1. BiPb2Sr (P4/mmm, tetragonal): HSE06 cell volume per atom 31.8 Å^3/atom
2. LuK3BrCl5 (P1, triclinic): PET-MAD-S 1.6 (machine-learned potential) lowest zone-center optical phonon frequency (negative if imaginary) 35.83 1/cm
3. GeBiTe3 (R-3, rhombohedral), +4.5% uniaxial strain along [1-100], other dimensions held: r2SCAN+D3(BJ) calculated minimum direct energy gap 0.529 eV
4. TaLiN2 (I-42d, tetragonal): PBEsol on HSE06 bands with spin–orbit coupling μ_n (directional avg., T = 300 K) 394.7 cm²/(V s), mobility of electrons within the basal plane at T = 300 K 355.7 cm²/(V s), c-axis electron mobility at 300 K 472.8 cm²/(V s), isotropically averaged hole mobility (T = 300 K) 23.63 cm²/(V s), basal-plane hole mobility at 300 K 21.17 cm²/(V s), hole mobility along the c axis at 300 K 28.54 cm²/(V s)
5. PbNiF6 (R-3, rhombohedral): HSE06 total magnetic moment per atom 0.25 μB per atom
6. Ga6P3As2Sb (Pmm2): r2SCAN cell volume per atom 22.4 Å^3/atom
7. RhNaRb2F6 (Fm-3m, cubic): PET-OMAD-S (machine-learned potential) (remark: without LO-TO splitting) highest optical phonon frequency at Γ 537 1/cm
8. N3Cl (Cmc21, orthorhombic): vdW-DF3-opt2 enthalpy of formation 0.64 eV/atom